DFT results

| Formula | Space group | Case | Method | Remark | Result |
|---|---|---|---|---|---|
| Li2Mg2(SO4)3 | Pbcn | Cu on Mg's site | r²SCAN with HSE06 band edges | - | zero-phonon energy for hole capture at a centre of charge -1 3.89 eV; lattice relaxation energy for hole capture by the -1 charge state 1.49 eV; average phonon energy ⟨ħω⟩ for hole trapping at a defect of charge -1 63 meV; classical activation energy for non-radiative capture of a hole by the defect with charge -1 0.97 eV; emission peak energy for radiative hole capture in charge state -1 2.40 eV; emission linewidth at room temperature for hole capture by the -1 charge state 0.79 eV |
| PtAs$_2$ | Pa-3 | (100)-oriented surface, terminated by As over Pt, from the bulk band edges | DFT-HSE06 | - | electron affinity (EA) 4.89 eV |
| Mo$_2$C | P-31m | single selenium impurity atom | DFT-r2SCAN | it replaces C | solution enthalpy at the solid solubility limit 4.26 eV; volume change ΔV 14.3 Å³ per solute atom |
| AlGeTe3 | P-31m | (10-11) surface, ending in Te over Ge, from the bulk band edges | DFT-HSE06 | - | IP 5.78 eV |
| Si | - | complex of a substitutional zinc impurity and a substitutional zinc impurity | DFT-HSE06 | - | binding energy E$_b$ ((Zn$_{Si}$-Zn$_{Si}$)[+] formed from Zn$_{Si}$[0] + Zn$_{Si}$[+], > 0 is attractive) 1.66 eV; binding energy E$_b$ ((Zn$_{Si}$-Zn$_{Si}$)[0] formed from Zn$_{Si}$[0] + Zn$_{Si}$[0], > 0 is attractive) 1.65 eV; binding energy E$_b$ ((Zn$_{Si}$-Zn$_{Si}$)[-] formed from Zn$_{Si}$[-] + Zn$_{Si}$[0], > 0 is attractive) 1.68 eV; binding energy E$_b$ ((Zn$_{Si}$-Zn$_{Si}$)[2-] formed from Zn$_{Si}$[-] + Zn$_{Si}$[-], > 0 is attractive) 1.41 eV |
| monoclinic HfO$_2$ | - | interstitial fluorine | DFT-HSE06 | the host may rearrange around F_i(0); F_i can rearrange into a lower defect | (-/0) CTL above the VBM 1.28 eV; (-/0) CTL below the CBM 4.41 eV |
| Rb$_2$CdCl$_4$ | I4/mmm | missing chlorine atom, 4e site (0, 0, 0.16) | r²SCAN+rVV10 with HSE06 band edges | - | unpaired-electron count n$_{unp}$ at a net charge of +1 0.00; unpaired-electron count n$_{unp}$ at a net charge of 0 1; unpaired-electron count n$_{unp}$ at a net charge of -1 0.00 |
| Sr$_2$CaBi$_2$ | P-3m1 | (10-11)-oriented surface, terminated by Sr over Bi, from the bulk band edges | r²SCAN+rVV10 | - | electron affinity (EA) 2.13 eV |
| Ge$_4$Te$_3$Se | R3m | missing germanium atom, 9b lattice site, (x, y, z) = (0.16, 0.84, 0.33), growth limit where this defect forms most easily | r²SCAN+rVV10 with HSE06 band edges | Its formation energy is below zero at every Fermi level, so either the crystal takes up this defect in bulk, or a competing phase that would limit it isn't listed | charge-state 0 formation energy (E$_F$ at the VB maximum) -0.52 eV; charge-state -1 formation energy (E$_F$ at the VB maximum) -0.52 eV; charge-state -2 formation energy (E$_F$ at the VB maximum) -0.52 eV |
| AgC$_6$F$_5$ | Cmcm | (100)-oriented surface, terminated by 2 F over 2 C, from the bulk band edges | DFT-HSE06 | - | IP 7.18 eV |
| Na$_2$PtH$_6$ | Fm-3m | cadmium-for-sodium substitution | r²SCAN with HSE06 band edges | further charges may be stable | (0/+) CTL above the VBM 3.65 eV; (0/+) CTL below the CBM 0.96 eV |
| defect zinc-blende Si$_3$P$_4$ | - | (110)-oriented surface, terminated by half a layer of SiP$_2$ over P | DFT-r2SCAN | - | surface energy σ 0.99 J m-2 |
| MnAl$_4$ | Cm | (001)-oriented surface, terminated by 2 Al over Al, 2 Al and 2 Mn | DFT-r2SCAN | - | vacuum work function 4.11 eV |
| chalcopyrite CuBSe2 | I-42d | - | DFT-r2SCAN | - | nearest-neighbour B–Se distance 2.09 Å; nearest-neighbour Cu–Se distance 2.38 Å |
| AgCd2AlTe4 | I-42m | (001) surface, ending in half a plane of Cd over 2 Te, from the bulk band edges | r²SCAN+rVV10 | - | IP 5.30 eV |
| Hf$_2$Fe$_{12}$P$_7$ | P-6 | - | DFT-r2SCAN | - | DOS at E$_F$ with SOC 0.26 per eV per atom; cohesive energy including spin-orbit coupling 4.86 eV atom⁻¹ |
| Ba4TiSb4 | P42/nmc | interstitial Ti | DFT-HSE06 | further charges may be stable | (+/2+) CTL above the VBM 0.76 eV; (+/2+) CTL below the CBM 0.33 eV |
| Sr4RhTaO8 | Cmmm | Ta vacancy | r²SCAN with HSE06 band edges | further charges may be stable | unpaired-electron count n$_{unp}$ at a net charge of -2 3; unpaired-electron count n$_{unp}$ at a net charge of -4 1; unpaired-electron count n$_{unp}$ at a net charge of -5 0.00 |
| NiAs-type PtBi | - | (11-20)-oriented surface, terminated by PtBi over PtBi | DFT-r2SCAN | - | surface energy σ 0.68 J m-2 |
| Sr$_3$(BO$_3$)P | P6$_3$/mmc | missing boron atom | r²SCAN with HSE06 band edges | further charges may be stable | emission linewidth at room temperature for hole capture by the -3 charge state 0.49 eV |
| Cr$_7$(PO$_4$)$_6$ | P-1 | (010)-oriented surface, terminated by O (out of CrO$_3$) over CrO$_2$ (out of CrO$_3$) and P | r²SCAN+U | - | magnetic moment within the atomic spheres of the uppermost Cr atoms 2.29 μ_B |
| HfW2O8 | P213 | interstitial O | r²SCAN with HSE06 band edges | - | unpaired-electron count n$_{unp}$ at a net charge of +2 2; unpaired-electron count n$_{unp}$ at a net charge of +1 1; unpaired-electron count n$_{unp}$ at a net charge of 0 0.00; unpaired-electron count n$_{unp}$ at a net charge of -2 0.00 |
| Y0.2Sc1.8Si2O7 | C2/m | random alloy | DFT-r2SCAN | The cell didn't keep the structure that is given, since the atoms of one kind of site moved 0.09 Å together, so its values are those of a distorted form | volume 11.6 Å^3/atom |
| MgNi2Sn | Fm-3m | dilute Cu solute | DFT-r2SCAN | it replaces Mg; with a chemical potential of -0.43 eV for the replaced atom | impurity solution energy relative to its pure element 0.25 eV |